Computed values

At the rev-vdW-DF2 level, the fragmentation of the cyclic adsorbate CH(SiCl)CHCHCHCH into Cp and SiCl adspecies on the silicon-terminated (112) facet of tetragonal MoSi2 (remark: this method missed its lab check; the surface itself rearranges) shows an activation energy (Ea) relative to the adsorbed reactant state of 0.84 eV.
According to rev-vdW-DF2//r2SCAN+rVV10, the reaction NH3(g) → NH2* + H* (dissociative adsorption) at two neighbouring top atoms (bare Si and bare Si) on otherwise H-passivated 4H-SiC(0001) (0.98 nm² cell) (remark: not checked against measurements; its electronic state is in doubt) has a precursor-state adsorption energy before reaction (negative = bound) of -1.85 eV and an energy of reaction, from isolated reactants to product of -3.60 eV.
At the transition-state theory on r2SCAN+rVV10 level, the reaction [C2H3O2]* + Ru(PhEt)(Et-chd) → [C2H3O2]Ru(PhEt)* + Et-chd (Ru(PhEt)(Et-chd) = (1-ethyl-1,4-cyclohexadiene)(ethylbenzene)ruthenium) at a full inhibitor layer of acetic acid (bound by AcOH + OH* → C2H3O2* + H2O; 0.7 per nm²) on methylated amorphous SiO2 with 2.8 Si-CH3/nm² and 1.4 OH/nm² (model of SiOCH) (1.45 nm² cell, gas at 10 Pa) (remark: not checked against measurements; crowded by its periodic images; no saddle was found; one patch of a glass that a learned potential made; the products lie above the transition state; the slab may have a lower form; with estimated vibrations) shows a common logarithm of the net per-site reaction rate in s⁻¹ at 150 °C, competition from other reactions ignored of -31.0, a common logarithm of the net per-site reaction rate in s⁻¹ at 250 °C, competition from other reactions ignored of -25.0 and a common logarithm of the net per-site reaction rate in s⁻¹ at 350 °C, competition from other reactions ignored of -21.0.
At the r2SCAN+rVV10//rev-vdW-DF2 level, the CH(CH2CH3)CH2CH2CH2CH2CH2 ring adsorbed on Ru(10-11) (remark: the same calculation in rev-vdW-DF2 missed its lab check on binding energies) shows an adsorption Gibbs free energy ΔG_ads(T, p) at T = 200 °C and p = 10 Pa, harmonic approximation of -0.01 eV, an adsorption Gibbs free energy ΔG_ads(T, p) at T = 300 °C and p = 10 Pa, harmonic approximation of 0.25 eV and an adsorption Gibbs free energy ΔG_ads(T, p) at T = 400 °C and p = 10 Pa, harmonic approximation of 0.50 eV.
At the HSE06 on r2SCAN+rVV10 geometries level, polar orthorhombic (Pca2_1) HfO2, W on 6.25% of cation sites, compensating cation vacancies on 3.12% of cation sites (stress-free, one quasi-random Hf29W2O64 cell, uniform polarization reversal with oxygen crossing the cation planes, through Pbcm) (remark: not checked against measurements) shows a transition-state energy for polarization switching, relative to the initial polar state of 180.6 meV per formula unit.
At the r2SCAN-D4//ωB97X-D3(BJ) level, the EI fragmentation SiBr + e⁻ → Br⁺ + Si + 2e⁻ in the gas phase (remark: not checked against measurements) shows a thermodynamic threshold energy at 0 K of 15.65 eV.
According to r2SCAN ΔSCF on r2SCAN+rVV10 geometries, a C atom (in C2H6N; bonded to 3 H and N; C-N 1.47 Å) of reacted Ta(NMe2)5 (split into C8H24N4Ta (on Mo and O) and C2H6N (on Mo)) on O-covered Mo(110) (0.50 ML, threefold sites, 2×1) (coverage 0.89 per nm²) (remark: not checked against measurements; other products may be lower) has a C 1s XPS chemical shift vs. C bonded to 3 H and N in gas-phase Ta[N(CH3)2]5 (adsorbate-free surface work function added) of -0.26 eV, an initial-state part of the C 1s shift (relative to C bonded to 3 H and N in gaseous Ta(NMe2)5, after adding the adsorbate-free surface's work function) of 1.72 eV and a final-state (screening) part of the C 1s shift (relative to C bonded to 3 H and N in gaseous Ta(NMe2)5, after adding the adsorbate-free surface's work function) of -1.98 eV.
At the RPBE-D3//r2SCAN+rVV10 level, MoF6 adsorbed on fluorinated α-Al2O3(0001), with 15.3 bridging F per nm² (coverage 0.73 per nm², intact) (remark: not checked against measurements) shows an electronic adsorption energy ΔE_ads, exothermic negative of -0.23 eV.
At the ωB97M-V//ωB97X-D3(BJ) level, gaseous Rh(CO)3 (name: tricarbonylrhodium) shows a Rh 4d AO contribution to the ionized MO (vertical ionization) of 39 %, a C 2p AO contribution to the ionized MO (vertical ionization) of 22 %, a C 2s AO contribution to the ionized MO (vertical ionization) of 14 %, an O 2p AO contribution to the ionized MO (vertical ionization) of 10 %, a Rh 5s AO contribution to the ionized MO (vertical ionization) of 7 % and a fraction of the vertically ionized orbital outside the occupied free-atom shells of 7 %.
According to rev-vdW-DF2, CH3CH2OH(a) → CH3CH2O(a) + H(a) on the Co(0001) facet has a dTS(O-H), breaking bond of 1.24 Å, a magnitude of the imaginary frequency at the transition state in the rigid-slab approximation of 1157 cm-1, a q_Bader(ads) at the TS of -0.30 e and a ZPVE correction to the forward barrier height of -0.19 eV.
At the rev-vdW-DF2//r2SCAN+rVV10 level, the reaction Mo(CO)6 → MoC6O6(NH2)* (in which the surface's Si-N bond parts, with what it took from the surface in brackets) at a full inhibitor layer of benzotriazole (bound by benzotriazole + NH2* → C6H4N3* + NH3; 3.4 per nm²), less one molecule per cell, on a-Si3N4 with an areal density of 4.3 per nm² for NH2 and 4.3 per nm² for NH (1.16 nm² cell) (remark: not checked against measurements; from a constrained structure, not a true saddle; its edge-sharing tetrahedra may be unusually reactive; one patch of a glass that a learned potential made; the slab has a lower form) shows a ΔETS (vs. separated reactants) of 3.09 eV, an activation barrier from the adsorbed state of 3.63 eV and a shift of the transition-state energy by the inhibitor, inhibited less uninhibited surface, each at its best site of 2.05 eV.
At the r2SCAN+rVV10 level, dichlorobis(cyclopentadienyl)hafnium adsorbed on amorphous MoO3 with 4.1 OH per nm² (a model of molybdenum's native oxide) (1.46 nm² cell) (remark: one patch of a glass that a learned potential made) shows a shift in the slab cell's dipole moment caused by adsorption (positive end towards vacuum counted as positive) of 0.33 e Å, a zero-point energy (ZPE) contribution to the adsorption energy of 0.02 eV and an adsorption entropy ΔS_ads at 250 °C and 1 bar, harmonic approximation of -201 J/(mol K).
According to LAK on r2SCAN geometries, an O atom (bonded to 3 Ga; 3.30 Å from the defect) at an O vacancy holding one H (charge -1; as H on metal; the missing O was bonded to 1 Ga and 2 Zn; nearest metals Zn at 1.6 Å, Ga at 1.6 Å, Zn at 2.2 Å, Zn at 2.6 Å and In at 3.3 Å) in amorphous indium gallium zinc oxide with an atomic ratio of In:Ga:Zn = 2:1:1 (remark: such values missed their lab check; a learned potential made the glass; the structure isn't a minimum in HSE06; it may ionize in a larger cell; metals trap two of the electrons, and in HSE06 such forms are almost never as stable as charge +1) has an oxygen-17 quadrupolar coupling C_Q of 4.01 MHz.
According to RPBE on r2SCAN+rVV10 geometries, O-covered Ir(111) (0.25 ML, fcc sites, 2×2) has an electron work function of 5.47 eV.
At the DD-RSH-CAM level, a Fe interstitial defect (Fe_i) in C (space group #227) shows a r_min(Fe–C), charge state q = +2 of 1.73 Å, a r_min(Fe–C), charge state q = +1 of 1.70 Å, a r_min(Fe–C), charge state q = 0 of 1.71 Å, a r_min(Fe–C), charge state q = -1 of 1.69 Å and a r_min(Fe–C), charge state q = -2 of 1.66 Å.
According to PBE0-D3(BJ)//ωB97X-D3(BJ), electron-impact ion-pair formation from gas-phase Fe(CO)(NO)2 yielding Fe(CO)(NO)⁺ and NO⁻ (remark: not checked against measurements; a ground state's spin is unsure) has a thermodynamic threshold energy at 0 K of 9.15 eV.
According to transition-state theory on optB88-vdW//r2SCAN+rVV10, the reaction [C2H3O2]* + MoCl5 → Cl* + [C2H3O2]MoCl4* at a full inhibitor layer of acetic acid (bound by AcOH + OH* → C2H3O2* + H2O; 3.9 per nm²), less one molecule per cell, on a-Ta2O5 with a surface OH coverage of 4.7 per nm² (1.27 nm² cell, gas at 10 Pa) (remark: not checked against measurements; a higher saddle may lie on the way; an unconfirmed saddle; one patch of a glass that a learned potential made; other bonds change too; the slab has a lower form; with estimated vibrations) has a base-10 logarithm of the unimolecular rate constant from the adsorbed state in s⁻¹ at 400 °C of 9.3.
At the transition-state theory on r2SCAN+rVV10 level, the reaction RuCp2 → C10H9Ru* + H* (by C-H scission; RuCp2 = bis(cyclopentadienyl)ruthenium) on amorphous WO3 with 4.1 OH per nm² (a model of tungsten's native oxide) (1.46 nm² cell, gas at 10 Pa) (remark: this method missed its lab check on sticking probabilities; one patch of a glass that a learned potential made; with estimated vibrations) shows a log10 of the frequency factor for reaction of the adsorbed molecule in s⁻¹ at 250 °C of 13.1 and a base-10 logarithm of the unimolecular rate constant from the adsorbed state in s⁻¹ at 250 °C of -1.5.
According to transition-state theory on optB88-vdW//r2SCAN+rVV10, the reaction [C4H9S]* + Ru(EtCp)2 → EtCp* + [C4H9S]Ru(EtCp) (Ru(EtCp)2 = bis(ethylcyclopentadienyl)ruthenium) at a full inhibitor layer of butanethiol (bound by BuSH + OH* → C4H9S* + H2O; 5.6 per nm²) on OH-covered Cu2O(100) (5.6 bridging OH per nm²), a model for native Cu oxide (1.43 nm² cell, gas at 10 Pa) (remark: not checked against measurements; a surface atom is drawn up, over an unknown barrier; an inhibitor lifts off the surface, over an unknown barrier; crowded by its periodic images; from a constrained structure, not a true saddle; with estimated vibrations) has an Arrhenius activation energy referenced to the adsorbed state at 250 °C of 6.10 eV and a base-10 logarithm of the unimolecular rate constant from the adsorbed state in s⁻¹ at 250 °C of -44.7.
At the optB88-vdW//rev-vdW-DF2 level, dissociation of adsorbed HN(CH3)2 into N(CH3)2* and H* on Si-terminated t-WSi2(112) (tetragonal) (remark: the same calculation in rev-vdW-DF2 missed its lab check) shows an activation energy (Ea) relative to the adsorbed reactant state of 0.98 eV and a transition-state energy relative to the gas-phase reactant of -0.47 eV.
At the transition-state theory with Eckart tunneling on r2SCAN-D4//ωB97X-D3(BJ) level, TiCl4 + SiHCl3 → Ti(SiCl3)Cl3 + HCl (silylation, gas phase) (remark: not checked against measurements) shows a log₁₀[k∞(100 °C)/(cm³ molec⁻¹ s⁻¹)] of -40.6, a log₁₀[k∞(200 °C)/(cm³ molec⁻¹ s⁻¹)] of -35.0, a log₁₀[k∞(300 °C)/(cm³ molec⁻¹ s⁻¹)] of -31.3 and a log₁₀[k∞(400 °C)/(cm³ molec⁻¹ s⁻¹)] of -28.7.
According to r2SCAN+rVV10, Ca/Zr co-substituted wurtzite AlN with cation-site fractions of 25% Ca and 25% Zr (stress-free, one quasi-random Al24Ca12Zr12N48 cell) has a mean Born effective charge of aluminum at right angles to the c axis of 2.69 e, a mean transverse (Born) effective charge Z*T of Al for displacement and polarization along c of 2.79 e, a mean Born effective charge of calcium at right angles to the c axis of 2.20 e, a mean transverse (Born) effective charge Z*T of Ca for displacement and polarization along c of 2.26 e, a mean Born effective charge of zirconium at right angles to the c axis of 3.80 e and a mean transverse (Born) effective charge Z*T of Zr for displacement and polarization along c of 4.03 e.
At the r2SCAN+rVV10 level, a free-standing rutile (P42/mnm) SnO2(110) slab with 4 cation layers (bare) (remark: not checked against measurements) shows an average metal–oxygen bond distance for surface O bonded to 2 cations of 1.98 Å, a mean Bader charge of 2-coordinate oxygen at the surface of -1.20 e, an average metal–oxygen bond distance for surface O bonded to 3 cations of 2.07 Å and a mean Bader charge of 3-coordinate oxygen at the surface of -1.26 e.
At the harmonic transition-state theory on r2SCAN+rVV10//rev-vdW-DF2 level, the formation of NH2* and adsorbed atomic carbon from CNH2* on Ru/Si-terminated RuSi(110) (structure type CsCl) (remark: the same calculation in rev-vdW-DF2 missed its lab check on barriers; the surface itself rearranges; a lower minimum than the products' lies just after the saddle) shows a log10 kb (s⁻¹ per site, unit coverages) at 300 °C of 3.6.